Calculated properties

r2SCAN+rVV10//rev-vdW-DF2 gives (CH3)2NNH2 adsorbate on Ir(111) predosed with 1.9 hfac per square nanometre (1.61 nm² cell, hfac: hexafluoroacetylacetonate) (remark: the same calculation in rev-vdW-DF2 missed its lab check on clean surfaces; the clean surface's cell may differ in width) a change in adsorption energy from the clean surface (positive if weaker) of -0.45 eV.